Calculated properties

Task: estimate the PBEsol result for trigonal Al<sub>2</sub>Tl<sub>2</sub>TeSe<sub>3</sub> (P3m1, no. 156).
Answer: incompressibility 49 GPa

Q: What does HSE06+D3(BJ) give for trigonal ZrTi<sub>2</sub>Se<sub>6</sub> (P-3m1, no. 164)?
A: The formation enthalpy is -1.35 eV atom⁻¹.